DFT results

Compound	Space group	System	Theory	Remark	Formation energy [eV]
Ti4WIn3	P4/mmm	neutral In vacancy (13-fold site), 32-atom cell, from the pure elements	DFT (PBEsol)	-	1.97
Ti2Rh2Ni2GaAl	#115	neutral Ga vacancy (V(Ga)), 32-atom host supercell, chemical potentials taken from the elemental phases	r2SCAN+SOC	-	2.52
MgHgS2	I-42d	neutral S interstitial, 40-atom cell, from the pure elements	hybrid DFT (HSE06)	doubtful: it includes the strain energy of another functional's geometry	1.30
Y8Si5As	I-4	neutral Y vacancy (site 1 of 2), 28-atom cell, from the pure elements	hybrid DFT (HSE06)	doubtful: it includes the strain energy of another functional's geometry	2.91
Mg5Zn3O8	#10	neutral O vacancy (V(O)) (site 2 of 4), 32-atom host supercell, chemical potentials taken from the elemental phases	hybrid DFT (HSE06)	doubtful: it includes the strain energy of another functional's geometry	5.54
LiNbO3-type ZnPbO3	R3c	neutral Zn vacancy, 40-atom cell, from the pure elements	DFT (PBEsol)	-	5.47
Ca2Mn2O2SSe	#1	neutral O vacancy (V(O)) (site 2 of 2), 32-atom host supercell, chemical potentials taken from the elemental phases	hybrid DFT (HSE06)	-	5.16
BaHf4S8	#166	neutral Hf self-interstitial (Hf(i)), 26-atom host supercell, chemical potentials taken from the elemental phases	hybrid DFT (HSE06)	doubtful: it includes the strain energy of another functional's geometry	1.91
ZrCoZn4	#51	neutral Co vacancy (V(Co)), 24-atom host supercell, chemical potentials taken from the elemental phases	DFT (r2SCAN)	-	-0.05
In3GaTe2Se2	#156	neutral Se vacancy (V(Se)) (site 1 of 4), 48-atom host supercell, chemical potentials taken from the elemental phases	HSE06+D3(BJ)	doubtful: it includes the strain energy of another functional's geometry	3.23
Sc3Si5	#157	neutral Si antisite on the Sc site (Si(Sc)), scandium-rich, 24 atoms/cell	hybrid DFT (HSE06)	doubtful: it includes the strain energy of another functional's geometry	4.81
SnGe5Si8	#8	neutral Sn antisite on the Ge site (Sn(Ge)) (next to 1 Ge, 1 Si and 2 Sn), 28-atom host supercell, chemical potentials taken from the elemental phases	WC	doubtful: it includes the strain energy of another functional's geometry	0.51